crystal & system & functional & surface energy γ [J/m²] \\
\hline
3R-CuAlO2 & (11-20)-oriented surface, 7.1 Å thick film & rigid-ion Morse (force field) & 1.5 \\